* Na3Sc3Ga2N6 in P-6: SevenNet-l3i5 (machine-learned potential) lowest Γ-point phonon frequency excluding acoustic modes (imaginary reported as negative) 93.97 1/cm